{"compound": "zinc- and molybdenum-codoped wurtzite GaN, with 37.5% and 12.5% of cation sites occupied, respectively", "system": "stress-free, one quasi-random Ga24Zn18Mo6N48 cell, lowest unconstrained path found for polarization reversal in 48 formula units", "method": "r2SCAN+rVV10", "saddle-point volume per cation site [Å³]": 24.26, "lattice parameter ratio c/a of the transition-state structure": 1.638}
{"compound": "wurtzite GaN with Ca on 16.7% of the cation sites and Nb on 8.33% of the cation sites", "system": "stress-free, one quasi-random Ga36Ca8Nb4N48 cell, lowest unconstrained path found for polarization reversal in 48 formula units", "method": "r2SCAN+rVV10", "saddle-point volume per cation site [Å³]": 25.36, "lattice parameter ratio c/a of the transition-state structure": 1.621, "calculated Eg (at the transition state) [eV]": 1.62}
{"compound": "polar orthorhombic (Pca21) Hf0.5Zr0.5O2 with Zn on 3.12% of the cation sites and compensating vacancies on 1.56% of the O sites", "system": "(001) film at 0% biaxial strain, one quasi-random Zr16Hf15ZnO63 cell, uniform polarization reversal with oxygen crossing the cation planes, through Pbcm", "method": "r2SCAN+rVV10", "saddle-point volume per cation site [Å³]": 32.81, "calculated Eg (at the transition state) [eV]": 3.75}
{"compound": "rock salt AlN with B on 4.17% of the cation sites and Gd on 4.17% of the cation sites", "system": "stress-free, one quasi-random Al44B2Gd2N48 cell", "method": "r2SCAN+rVV10", "V/N_cation [Å³]": 17.24}
{"compound": "polar orthorhombic (Pca21) ZrO2 with Sc on 6.25% of the cation sites, compensating vacancies on 1.56% of the O sites and uncompensated vacancies on 3.12% of the O sites", "system": "stress-free, one quasi-random Zr30Sc2O61 cell, uniform polarization reversal through the tetragonal structure", "method": "r2SCAN+rVV10", "saddle-point volume per cation site [Å³]": 33.76, "calculated Eg (at the transition state) [eV]": 1.35}
{"compound": "vacancy-compensated Sn-doped Zn0.67Mg0.33O in the layered hexagonal phase, kept flat, with 4.17% Sn and 4.17% vacancies per cation site", "system": "stress-free, one quasi-random Zn28Mg16Sn2O48 cell", "method": "r2SCAN+rVV10", "V/N_cation [Å³]": 22.45, "lattice constant ratio (c/a)": 1.264}
{"compound": "monoclinic (P21/c) ZrO2 with Al on 12.5% of the cation sites and compensating vacancies on 3.12% of the O sites", "system": "clamped to the polar phase's (111) plane at +2% biaxial strain, in its own lowest orientation, one quasi-random Zr28Al4O62 cell", "method": "r2SCAN+rVV10", "V/N_cation [Å³]": 33.55, "mean in-plane stress (tensile positive) [GPa]": 1.5}
{"compound": "GaN:P (wurtzite, 8.33% of anion sites substituted)", "system": "stress-free, Ga48P4N44 cell", "method": "r2SCAN+rVV10", "V/N_cation [Å³]": 23.81, "lattice constant ratio (c/a)": 1.629, "average internal structural parameter u": 0.3766}
{"compound": "polar orthorhombic (Pca21) ZrO2 with Mg on 3.12% of the cation sites, compensating vacancies on 1.56% of the O sites and uncompensated vacancies on 3.12% of the O sites", "system": "stress-free, one quasi-random Zr31MgO61 cell, uniform polarization reversal through the tetragonal structure", "method": "r2SCAN+rVV10", "saddle-point volume per cation site [Å³]": 33.82, "calculated Eg (at the transition state) [eV]": 1.59}
{"compound": "beryllium- and germanium-codoped wurtzite AlN, with 4.17% and 4.17% of cation sites occupied, respectively", "system": "stress-free, one quasi-random Al44Be2Ge2N48 cell, lowest unconstrained path found for polarization reversal in 48 formula units", "method": "r2SCAN+rVV10", "saddle-point volume per cation site [Å³]": 20.98, "lattice parameter ratio c/a of the transition-state structure": 1.617, "calculated Eg (at the transition state) [eV]": 4.23}
{"compound": "monoclinic P21/c Hf0.5Zr0.5O2 with uncompensated V_O on 3.12% of the O sites", "system": "clamped to the polar phase's (001) plane at -2% biaxial strain, in its own lowest orientation, one quasi-random Hf16Zr16O62 cell", "method": "r2SCAN+rVV10", "V/N_cation [Å³]": 33.50, "mean in-plane stress (tensile positive) [GPa]": -9.4}
{"compound": "polar orthorhombic (Pca21) HfO2 with Sr on 6.25% of the cation sites and compensating vacancies on 3.12% of the O sites", "system": "(001) film at -2% biaxial strain, one quasi-random Hf30Sr2O62 cell, uniform polarization reversal with the polar and spacer layers swapping roles", "method": "r2SCAN+rVV10", "saddle-point volume per cation site [Å³]": 32.76, "calculated Eg (at the transition state) [eV]": 4.43}
{"compound": "Al0.67Sc0.33N in the zinc blende structure with zinc occupying 2.08% of the cation sites and oxygen 2.08% of the anion sites", "system": "stress-free, one quasi-random Al31Sc16ZnN47O cell", "method": "r2SCAN+rVV10", "V/N_cation [Å³]": 23.29}
{"compound": "vacancy-compensated, anion-doped Pca2₁ Hf0.5Zr0.5O2 with N on 3.12% of anion sites and 1.56% of O sites empty", "system": "(111) film at -2% biaxial strain, one quasi-random Hf16Zr16O61N2 cell", "method": "r2SCAN+rVV10", "V/N_cation [Å³]": 32.92, "mean polar off-site displacement of the anion sublattice from fluorite [Å]": 0.280, "mean in-plane stress (tensile positive) [GPa]": -7.8}
{"compound": "Y,Mo co-doped antipolar orthorhombic Pbca ZrO2 with 6.25% Y and 3.12% Mo on the cation sites", "system": "stress-free, one quasi-random Zr29Y2MoO64 cell", "method": "r2SCAN+rVV10", "V/N_cation [Å³]": 33.84}
{"compound": "Zn,W co-doped antipolar orthorhombic Pbca ZrO2 with 6.25% Zn and 6.25% W on the cation sites", "system": "stress-free, one quasi-random Zr28Zn2W2O64 cell", "method": "r2SCAN+rVV10", "V/N_cation [Å³]": 33.25}
{"compound": "polar orthorhombic (Pca21) Hf0.5Zr0.5O2 with Tb on 6.25% of the cation sites and compensating vacancies on 1.56% of the O sites", "system": "stress-free, one quasi-random Hf15Zr15Tb2O63 cell", "method": "r2SCAN+rVV10", "V/N_cation [Å³]": 33.91, "mean polar off-site displacement of the anion sublattice from fluorite [Å]": 0.274}
{"compound": "Sn-doped polar orthorhombic HfO2 (Pca2₁) with Sn on 6.25% of cation sites", "system": "(111) film at 0% biaxial strain, one quasi-random Hf30Sn2O64 cell, uniform polarization reversal through the tetragonal structure", "method": "r2SCAN+rVV10", "saddle-point volume per cation site [Å³]": 33.36, "calculated Eg (at the transition state) [eV]": 4.75}
{"compound": "rock salt GaN with Be on 12.5% of the cation sites and Ge on 12.5% of the cation sites", "system": "stress-free, one quasi-random Ga36Be6Ge6N48 cell", "method": "r2SCAN+rVV10", "V/N_cation [Å³]": 18.50}
{"compound": "polar orthorhombic (Pca21) ZrO2 with Sc on 12.5% of the cation sites and compensating vacancies on 3.12% of the O sites", "system": "clamped to the polar phase's (111) plane at 0% biaxial strain, in its own lowest orientation, one quasi-random Zr28Sc4O62 cell", "method": "r2SCAN+rVV10", "remark": "the best-oriented polar phase is strongly distorted", "V/N_cation [Å³]": 33.84, "mean in-plane stress (tensile positive) [GPa]": 0.4}
{"compound": "beryllium- and germanium-codoped wurtzite GaN, with 25% and 25% of cation sites occupied, respectively", "system": "stress-free, one quasi-random Ga24Be12Ge12N48 cell, uniform polarization reversal through the layered hexagonal structure", "method": "r2SCAN+rVV10", "saddle-point volume per cation site [Å³]": 20.77, "lattice parameter ratio c/a of the transition-state structure": 1.522, "calculated Eg (at the transition state) [eV]": 1.06}
{"compound": "Ti-doped polar orthorhombic Hf0.5Zr0.5O2 (Pca2₁) with Ti on 12.5% of cation sites", "system": "(001) film at -2% biaxial strain, one quasi-random Hf14Zr14Ti4O64 cell, uniform polarization reversal with oxygen crossing the cation planes, through Pbcm", "method": "r2SCAN+rVV10", "saddle-point volume per cation site [Å³]": 31.78, "calculated Eg (at the transition state) [eV]": 3.44}
{"compound": "rock salt AlN with In on 4.17% of the cation sites and La on 4.17% of the cation sites", "system": "stress-free, one quasi-random Al44In2La2N48 cell", "method": "r2SCAN+rVV10", "V/N_cation [Å³]": 17.85}
{"compound": "Pca2₁ ZrO2 with an uncompensated oxygen-vacancy concentration of 1.56% of the O sublattice", "system": "(111) film at 0% biaxial strain, Zr32O63 cell, uniform polarization reversal through the tetragonal structure", "method": "r2SCAN+rVV10", "saddle-point volume per cation site [Å³]": 33.92, "calculated Eg (at the transition state) [eV]": 1.59}